Simulation summary

Compound, Case, Functional, Remark, Result
free-standing (101) slab of polar orthorhombic (Pca21) HfO₂ with 8 cation layers, "polar c axis, 1 O adsorbed as peroxide per 36 Å² cell on each surface", one-shot HSE06 on r2SCAN+rVV10 orbitals and geometries, not checked against measurements; it may have no barrier to the lower form; only metastable; the k-mesh can miss a band edge, "electron affinity E_vac − EC (bulk EC, surface with positive bound polarization charge) 1.49 eV; electron affinity E_vac − EC (bulk EC, surface with negative bound polarization charge) 3.64 eV"
free-standing (100) slab of polar orthorhombic (Pca21) Hf₀.₅Zr₀.₅O₂ with 6 cation layers, "spontaneous polarization along c, Hf/Zr/Hf/Zr plane sequence, top and bottom surfaces each with 2 HCl added per 26 Å²", r2SCAN+rVV10, not checked against measurements; sensitive to the arrangement of H; the k-mesh can miss a band edge, "electron affinity E_vac − EC (bulk EC, surface with positive bound polarization charge) 4.20 eV; electron affinity E_vac − EC (bulk EC, surface with negative bound polarization charge) 4.44 eV"
nonpolar o-phase (Pbcn) ZrO₂ (100) film with 5 layers of metal ions and vacuum on both sides, "clean slab, indexed to a 5.0 × 5.6 × 5.2 Å bulk cell", one-shot HSE06 on r2SCAN+rVV10 orbitals and geometries, not checked against measurements; the Pbcn crystal isn't quite a minimum; it may have no barrier to the lower form; only metastable; the k-mesh can miss a band edge, depth of the bulk conduction band minimum below the mean vacuum level of the two faces 2.30 eV
unsupported slab model of β-Ga₂O₃(100) built from 6 cation layers of the C2/m crystal, "12.2 × 3.0 × 5.8 Å cell setting, 2×1 lateral supercell, uptake of 2 HF per 35 Å² of each surface", r2SCAN+rVV10, not checked against measurements; sensitive to the arrangement of H; the k-mesh can miss a band edge, depth of the bulk conduction band minimum below the mean vacuum level of the two faces 4.69 eV
a free-standing (101) film of 6 cation layers cut from rutile (P42/mnm) SnO2, with 1 × (3 O replaced by 2 N) on each face per 27 Å² cell, r2SCAN+rVV10, not checked against measurements; the k-mesh can miss a band edge, depth of the bulk conduction band minimum below the mean vacuum level of the two faces 5.37 eV
"freestanding corundum-type Al₂O₃ (α phase, R3̄c) nanosheet with (011̄2) faces and a thickness of 8 cation layers", "hkl in the 4.8 × 4.8 × 13.0 Å cell setting, 2 H₂O/24 Å² adsorbed on each face", one-shot HSE06 on r2SCAN+rVV10 orbitals and geometries, not checked against measurements; sensitive to the arrangement of H; the k-mesh can miss a band edge, depth of the bulk conduction band minimum below the mean vacuum level of the two faces -0.55 eV
substrate-free film of 4 cation planes cut parallel to (100) from a halite-type MgO crystal (Fm-3m), bare surfaces, one-shot HSE06 on r2SCAN+rVV10 orbitals and geometries, not checked against measurements; the k-mesh can miss a band edge, depth of the bulk conduction band minimum below the mean vacuum level of the two faces -0.36 eV
freestanding rutile-type TiO₂ (P42/mnm) nanosheet with (101) faces and a thickness of 6 cation layers, "2×1 cell, with 1 × (O replaced by 2 F) on each face per 50 Å² cell", r2SCAN+rVV10, not checked against measurements; the k-mesh can miss a band edge, depth of the bulk conduction band minimum below the mean vacuum level of the two faces 5.45 eV
"(112̄0)-cut slab of B4 (wurtzite, P63mc) ZnO with 8 cationic layers and vacuum on both sides", bare surfaces, one-shot HSE06 on r2SCAN+rVV10 orbitals and geometries, not checked against measurements; the k-mesh can miss a band edge, depth of the bulk conduction band minimum below the mean vacuum level of the two faces 4.75 eV
self-standing CeO₂(110) film of 8 cationic layers derived from the bulk Fm-3m fluorite structure, each surface carrying 1 added H₂O per 42 Å², r2SCAN+rVV10, not checked against measurements; sensitive to the arrangement of H; the k-mesh can miss a band edge, "electron affinity (EA) from the bulk conduction band minimum, higher-vacuum-level face 4.21 eV; depth of the bulk conduction band minimum below vacuum on the lower-vacuum-level side 4.17 eV"
"(0001)-cut slab of B4 (wurtzite, P63mc) GaN with 10 cationic layers and vacuum on both sides", "2×2 slab model with a 35 Å² cross section, F⁻/H⁺ added to the positive/negative side, 3 per side", r2SCAN+rVV10, not checked against measurements; sensitive to the arrangement of H; the k-mesh can miss a band edge, "electron affinity E_vac − EC (bulk EC, surface with positive bound polarization charge) 5.54 eV; electron affinity E_vac − EC (bulk EC, surface with negative bound polarization charge) 1.80 eV"
freestanding rutile-type GeO₂ (P42/mnm) nanosheet with (101) faces and a thickness of 6 cation layers, "2 by 1 cell, each surface having taken up 2 HCl for every 46 Å²", one-shot HSE06 on r2SCAN+rVV10 orbitals and geometries, not checked against measurements; sensitive to the arrangement of H; the k-mesh can miss a band edge, depth of the bulk conduction band minimum below the mean vacuum level of the two faces 5.25 eV